{"formula": "AlBrCl(ads) → AlCl(ads) + Br(ads) on Al-terminated D023-ZrAl3(110)", "xc": "harmonic transition-state theory on optB88-vdW//rev-vdW-DF2", "remark": "the same calculation in rev-vdW-DF2 missed its lab check on barriers", "log10 of the forward rate coefficient in s⁻¹ at 200 °C": 10.4, "log10 of the forward rate coefficient in s⁻¹ at 300 °C": 10.8, "log10 of the forward rate coefficient in s⁻¹ at 400 °C": 11.1, "log10 of the reverse reaction rate per site in s⁻¹ at unit coverages and 300 °C": 11.2}
{"formula": "reaction SiCl4* → SiCl3* + Cl* on Si-terminated PtSi(011) (axes b < a < c) precovered with 5.1 Cl per nm²", "case": "A = 1.58 nm²", "xc": "r²SCAN+rVV10//rev-vdW-DF2", "remark": "not checked against measurements; the surface itself rearranges; the layer rearranges into a higher form than its reference, and a lower one may exist", "energy of reaction with all species adsorbed separately [eV]": 1.33}
{"formula": "unsaturated bond on a Ga atom bonded to three As atoms, close to the interface of Al2O3 on In0.5Ga0.5As(110)", "case": "1.2 Å into the In0.5Ga0.5As from interface 1, the upper (110) face of In0.5Ga0.5As against Al2O3, total charge +1, reaction: Ga-H + H on an anion → bare Ga + H2", "xc": "r2SCAN meta-GGA", "remark": "one path at one site in one model; an end point may not be fully relaxed; not checked against measurements", "relative IS energy (reference: neutral dangling bond alone + H2 gas + hole at E_v of In0.5Ga0.5As) [eV]": -1.39, "relative TS energy (reference: neutral dangling bond alone + H2 gas + hole at E_v of In0.5Ga0.5As) [eV]": -0.22}
{"formula": "ZrO2 (polar orthorhombic, No. 29) doped with La and V on 9.38% and 9.38% of the cation sites respectively", "case": "zero stress, single Zr26La3V3O64 SQS cell, homogeneous polarization switching with polar and spacer layers interchanged", "xc": "r²SCAN+rVV10", "remark": "the polar phase is strongly distorted", "V_TS per cation [Å^3]": 35.25, "calculated VBM–CBM gap (at the transition state) [eV]": 2.5}
{"formula": "a-HfO2 (6.7 OH/nm²)", "case": "band of the bend of OH bonded to two Hf (the highest in wavenumber of 3 such; one mode per cell) at the reacting site before the step O-H* + SiMe3(NMe2) → O-SiMe3* + HNMe2, simulation cell of 1.2 nm²", "xc": "r²SCAN+rVV10", "remark": "such values missed their lab check in r2SCAN+rVV10; one small patch, and a learned potential made the glass", "ν̃_harm [cm⁻¹]": 919, "harmonic wavenumber with deuterium substituted for hydrogen [cm⁻¹]": 686}
{"formula": "elementary step *C2H2 → *CHC + *H on tetragonal-phase MoSi2(110) with mixed Mo/Si termination", "xc": "rev-vdW-DF2", "length of the breaking C-H bond in the transition state [Å]": 1.69, "ν‡ (magnitude of the imaginary frequency, fixed slab) [cm⁻¹]": 827, "net Bader charge of the adsorbate at the transition state [e]": -1.82, "zero-point energy correction to the forward activation energy [eV]": -0.20}
{"formula": "decomposition of adsorbed RhCl(PF3)2 to adsorbed RhCl(PF3) and adsorbed PF3 on Rh(211) with 7.9 preadsorbed O atoms per nm²", "case": "A = 1.78 nm²", "xc": "rev-vdW-DF2", "remark": "the barrier may be far too high, as the path may not begin at the reactant's lowest pose; the layer rearranges into a higher form than its reference, and a lower one may exist", "length of the breaking Rh-P bond in the transition state [Å]": 2.34, "ν‡ (magnitude of the imaginary frequency, fixed slab) [cm⁻¹]": 15, "net Bader charge of the adsorbate at the transition state [e]": -0.12, "zero-point energy correction to the forward activation energy [eV]": 0.00}
{"formula": "O-dosed clean W(110), 14.2 O atoms/nm²", "case": "one impact of a neutral 15 eV Ar atom, incident along the normal, aimed at a point 0.1 Å from the middle of the widest gap between the top atoms, on a line that passes 1.47 Å from O 1.2 Å above the top and 1.59 Å from O 1.2 Å above the top, slab at 0 K, at the moment of the greatest force on the projectile", "xc": "PBEsol on r²SCAN geometries", "remark": "not checked against measurements; one trajectory, not a mean", "potential energy V (zero for the slab at rest with the projectile far away) [eV]": 10.08}
{"formula": "Si diffusion along the (21-31) twin boundary in hcp Ru", "xc": "GGA-PBEsol", "remark": "the same calculation in r2SCAN missed its lab check", "E_seg relative to the most stable bulk Ru site (negative = bound) [eV]": -1.16}
{"formula": "Ti3SiC2", "sg": "P63/mmc", "case": "Mo migration by the interstitial mechanism", "xc": "HSE06 on r²SCAN geometries", "remark": "not checked against measurements; a hybrid on so coarse a k-mesh is unreliable in a metal", "barrier to migration parallel to the (001) plane [eV]": 0.64}
{"formula": "reaction 1/2 [Al(N(CH3)2)3]2(g) + 1/2 [Cu(Me-amd)]2(g) → Cu(s) + Al(N(CH3)2)2(Me-amd)(g) + CH3NCH2(g) + 1/2 H2(g)", "case": "Me-amd: N,N'-dimethylacetamidinate", "xc": "rev-vdW-DF2", "remark": "this method missed its lab check, putting depositions too far uphill", "reaction energy (electronic) [eV]": 0.55, "ΔG at 200 °C with each gas at 1 bar [eV]": -1.00, "ΔG at 300 °C with each gas at 1 bar [eV]": -1.28, "ΔG at 400 °C with each gas at 1 bar [eV]": -1.56}
{"formula": "bare tetragonal SrTiO3(001), TiO2-ended", "case": "ordered monolayer of the phosphonic acid C12H27O3P (R-PO(OH)2 → RPO3H* + H*, R = dodecyl, H* on a surface anion), 2.2 molecules/nm², 2 per cell", "xc": "BEEF-vdW on rev-vdW-DF2 geometries", "remark": "this kind of calculation missed its lab check; such changes were mostly too negative", "coating-induced work function change Δφ from the vacuum level shift under flat-band conditions [eV]": -0.63}
{"formula": "8-formula-unit perovskite BaZrO3 cell containing 2 Sc in place of Zr and 1 vacant O site", "case": "minimum-energy configuration among those tried, full stress relaxation, space group 38, pseudocubic axes a ≤ b ≤ c", "xc": "DFT-LDA", "remark": "the same calculation in r2SCAN+rVV10 missed its lab check; functionals disagree on whether it's polar; the cell is polar, so this may be a frozen ferroelectric's response", "soft-mode frequency along the a axis [cm⁻¹]": 124, "frequency of the soft mode polarized along b [cm⁻¹]": 124, "ω_soft (E ∥ c) [cm⁻¹]": 104, "fractional soft-mode contribution to ε_ion along a": 0.15, "soft-mode share of the b-axis lattice permittivity": 0.15, "soft-mode dielectric strength normalised to the sum over all polar phonons (E ∥ c)": 0.44}
{"formula": "zircon-type ZrSiO4", "case": "N_O–N_O, charge -1, spin 1/2, about C1 symmetry, nucleus: Zr with 7 O at 2.12 to 2.35 Å and 1 N at 2.19 Å, 4.77 Å from the atom with the most spin", "xc": "r²SCAN on HSE06 geometries", "remark": "this charge is never the stable one; the isotropic part lacks core polarization; in a test radical the isotropic part was over 25% off the all-electron value", "anisotropic component (A∥ − A_iso)/2 of the ⁹¹Zr hyperfine tensor [MHz]": -2.33}
{"formula": "monoclinic ZrO2", "sg": "P21/c", "case": "C on O's site next to Ga on Zr's site, in its lowest form at each charge", "xc": "HSE06 hybrid DFT", "remark": "the supercell may bias an open shell's anisotropy; not checked against measurements", "hydrostatic strain-induced shift in formation energy for charge state q = +2 at ΔV/V = -1.5%, with E_F at the valence band maximum [meV]": 41, "hydrostatic strain-induced shift in formation energy for charge state q = +2 at ΔV/V = +1.5%, with E_F at the valence band maximum [meV]": -87, "formation energy at -2% (001) biaxial strain relative to the unstrained crystal, charge state +2, Fermi level at the valence band maximum [meV]": 200, "formation energy at +2% (001) biaxial strain relative to the unstrained crystal, charge state +2, Fermi level at the valence band maximum [meV]": -338, "formation energy change ΔE_form at the VBM for defect charge +2 (uniaxial stress ∥ [100], -1% strain) [meV]": 64, "formation energy change ΔE_form at the VBM for defect charge +2 (uniaxial stress ∥ [100], +1% strain) [meV]": -79}
{"formula": "interstitial O at the coincidence interface of tetragonal MoSi2(110) with O-terminated α-quartz SiO2(0001)", "case": "Γ = 1/1.59 atoms/nm², 9:7 interface supercell, twisted by 19°, SiO2 lattice strained 4.4% and 4%", "xc": "GGA-PBEsol", "remark": "not checked against measurements; an idealized interface, with no sites tried inside the SiO2; the partner has distorted", "segregation energy for the energetically preferred site, interstitial solute in bulk MoSi2 as reference (negative = stable segregation) [eV]": -4.54}